Crystal  Space group  Theory  Remark  Result
NbAs₂(20-1) grown on Ba₃As₁₄(001)  -  r2SCAN+rVV10  -  d_min (film–substrate) 2.41 angstrom; interface dipole 0.145 eV
Sc₄C₃(100)/CaWO₄(001) heterostructure  -  r2SCAN+rVV10 with HSE06 band edges  -  VBO (Sc₄C₃ − CaWO₄) 5.17 eV; CBO (Sc₄C₃ − CaWO₄) 0.561 eV
ThN(100) grown on ZnSe(100)  -  r2SCAN+rVV10  this method failed a lab check: work of separation  work of separation 1.47 J/m²
Ia-3d Y3Al5O12(110) on F-43m ScNiSb(110)  -  r2SCAN+rVV10  -  work of separation 1.91 J/m²; d_min (film–substrate) 1.96 angstrom; interface dipole -0.389 eV
HgCdTe₂(001) [zincblende (100)] grown on MgO(100)  -  r2SCAN+rVV10  -  work of separation 0.284 J/m²; d_min (film–substrate) 3.25 angstrom; interface dipole 0.259 eV
Ta₅N₆(0001) grown on trigonal La₂O₃(0001)  -  r2SCAN+rVV10  -  d_min (film–substrate) 1.93 angstrom; interface dipole 1.81 eV
AgGaTe₂(101)/ZnO(11-20) heterostructure  -  r2SCAN+rVV10 with HSE06 band edges  -  VBO (AgGaTe₂ − ZnO) 1.53 eV; CBO (AgGaTe₂ − ZnO) 0.0706 eV
WP₂(021) grown on MgH₂(110)  -  r2SCAN+rVV10  -  d_min (film–substrate) 1.42 angstrom; interface dipole 1.76 eV
P63/mmc WB2(10-12) on I4/mmm Ba2SnO4(001)  -  r2SCAN+rVV10  this method failed a lab check: work of separation  work of separation 1.34 J/m²
MoB₂(10-11) grown on LaBi(100)  -  r2SCAN+rVV10  -  work of separation 2.10 J/m²; d_min (film–substrate) 2.54 angstrom; ΔΦ (MoB₂ relative to LaBi) 0.518 eV
ZnSe(110) grown on Ba₃V₂O₈(01-12)  -  r2SCAN+rVV10  -  work of separation 0.853 J/m²; d_min (film–substrate) 2.02 angstrom; interface dipole 1.97 eV
CaZr on amorphous HfSiO4  -  r2SCAN with HSE06 band edges  a learned potential made the glass; doubtful  hole barrier height 5.02 eV
InGaP (43.75% In)/In₀.₅Ga₀.₅As₀.₃₇₅P₀.₆₂₅ on a (110) AlP₀.₈₇₅Sb₀.₁₂₅ substrate  -  HSE06 + SOC  -  CBO (In₀.₅Ga₀.₅As₀.₃₇₅P₀.₆₂₅ − In₀.₄₃₇₅Ga₀.₅₆₂₅P) -0.231 eV; VBO (In₀.₄₃₇₅Ga₀.₅₆₂₅P − In₀.₅Ga₀.₅As₀.₃₇₅P₀.₆₂₅) -0.340 eV; calculated bandgap of In₀.₄₃₇₅Ga₀.₅₆₂₅P 1.96 eV; calculated bandgap of In₀.₅Ga₀.₅As₀.₃₇₅P₀.₆₂₅ 1.39 eV
Au(111) grown on Ru₅Si₃(010)  -  r2SCAN+rVV10  -  work of separation 3.02 J/m²; d_min (film–substrate) 2.45 angstrom; ΔΦ (Au relative to Ru₅Si₃) 0.560 eV
CaS(100)/BeSe(110) heterostructure  -  r2SCAN+rVV10 with HSE06 band edges  -  VBO (CaS − BeSe) 0.0221 eV; CBO (CaS − BeSe) 0.0819 eV
Er/AlP(001) metal-semiconductor junction  -  DFT-r2SCAN  -  specific interface energy γi -1.59 J/m²
MgB₇(001) grown on Mg₃Nb₆O₁₁(0001)  -  r2SCAN+rVV10  -  work of separation 1.76 J/m²; d_min (film–substrate) 1.97 angstrom; interface dipole 1.05 eV
ScAlN₂(010) [wurtzite (10-10)]/AgYTe₂(001) heterostructure  -  r2SCAN+rVV10 with HSE06 band edges  -  VBO (ScAlN₂ − AgYTe₂) -1.35 eV; CBO (ScAlN₂ − AgYTe₂) 1.42 eV
Al on AlGaSb2(110)  -  DFT-r2SCAN  -  specific interface energy γi 0.945 J/m²
Mo(110)/SnO(001) interface  -  r2SCAN+rVV10  this method failed a lab check: a work of adhesion's change between two substrates  work of separation 1.71 J/m²; min(W_sep, 2γ_metal) 1.71 J/m²; contact angle (CA) 119 °
Ti₂AlN(0001) grown on AgGaS₂(103)  -  r2SCAN+rVV10  this method failed a lab check: work of separation  work of separation 3.44 J/m²
InGaAs₂(100) [zincblende (110)] grown on LaOBr(001), fit 2  -  r2SCAN+rVV10  -  work of separation 0.295 J/m²; d_min (film–substrate) 3.08 angstrom; interface dipole 0.312 eV
bilayer with BiOBr on top of WSi₂N₄  -  HSE06 with r2SCAN's spin-orbit shift  -  calculated bandgap of WSi₂N₄ 2.73 eV; calculated bandgap of BiOBr 3.08 eV
MnNi12Sb3  P4/mmm  DFT-r2SCAN  the magnetic order is undecided  maximum local moment m_max 3.66 μB; volume magnetization μ0M 0.39 T; unsigned degree of spin polarisation at EF 12 %; magnetic energy difference ΔE = E_other − EFM (lowest-energy other order) 3 meV per magnetic atom
Mo₃Si/Ga₂AsP(110) metal-semiconductor junction  -  r2SCAN with HSE06 band edges  this method failed a lab check: a barrier's change between two contacts on one III–V crystal; this method failed a lab check: a barrier's change between two nitrides or other such compounds on Si or Ge  electron barrier height 0.840 eV; hole barrier height 0.967 eV
SrF₂(111) grown on SrAl₄O₇(110), fit 2  -  r2SCAN+rVV10  -  work of separation 1.12 J/m²; d_min (film–substrate) 1.75 angstrom; interface dipole -0.212 eV
CaSe(100)/La₄O₄Se₃(100) heterostructure  -  r2SCAN+rVV10 with HSE06 band edges  -  VBO (CaSe − La₄O₄Se₃) 0.316 eV; CBO (CaSe − La₄O₄Se₃) 0.933 eV
Ni(001)/ZrO2-terminated BaZrO₃(001) interface  -  r2SCAN+rVV10  this method failed a lab check: a work of adhesion's change between two substrates  work of separation 1.54 J/m²; min(W_sep, 2γ_metal) 1.54 J/m²; contact angle (CA) 118 °
ML BiOBr supported on HfSiS  -  r2SCAN+rVV10  -  rigid work of separation 0.230 J/m²; monolayer–substrate separation 3.35 angstrom; contact work function 4.74 eV; vacuum level with the sheet relative to that without it 0.0228 eV
Ta(110) grown on Pd(111)  -  r2SCAN+rVV10  -  work of separation 5.57 J/m²; d_min (film–substrate) 2.45 angstrom; ΔΦ (Ta relative to Pd) -0.431 eV
InGaSb (25% In)/InPSb (68.75% Sb) on a (001) In₀.₂₅Ga₀.₇₅Sb substrate  -  HSE06 + SOC  -  VBO (In₀.₂₅Ga₀.₇₅Sb − InP₀.₃₁₂₅Sb₀.₆₈₇₅) 0.0765 eV; calculated bandgap of In₀.₂₅Ga₀.₇₅Sb 0.320 eV
rocksalt PbTe  -  DFT-HSE06  -  electron Fermi-surface complexity factor calculated with the HSE06 hybrid functional 5.3; HSE06 electron effective mass along the lightest direction 0.05 mₑ; me* (HSE06, heaviest direction) 0.05 mₑ; minimum same-k energy spacing from the lowest conduction band to the next near the conduction band minimum in HSE06 1.33 eV; assured electron complexity factor (HSE06) 5.3; assured m*_DOS,e (HSE06) 0.14 mₑ